Simulation summary

clean Pt(111), Pt atom (in C9H15Pt; bonded to 8 C) of the adsorbed product of the step Pt(MeCp)Me3 → C9H15Pt* + H* (Pt(MeCp)Me3 dissociates at a C-H bond of the ring's methyl), coverage 0.94 per nm²; r2SCAN on r2SCAN+rVV10 geometries (remark: the program warned about the relaxation's electronic state; the product may have lower forms; a charge-transfer final state, so the main line may lie higher); Bader charge on Pt in the core-hole state, including the charge of the hole 0.42 e; extra electrons in the adsorbate's Bader volumes with the core hole relative to the ground state (overestimate of charge transfer) 0.90
WC [P-6m2], Pt migration by the interstitial mechanism; r2SCAN; Bader charge of Pt in the lowest-energy configuration -0.78 e; magnetic moment of Pt in the lowest-energy state 0 Bohr magnetons; relaxation volume in the lowest-energy state 21.1 Å^3; nearest platinum-carbon separation in the lowest-energy state 1.99 angstrom; nearest platinum-tungsten separation in the lowest-energy state 2.37 angstrom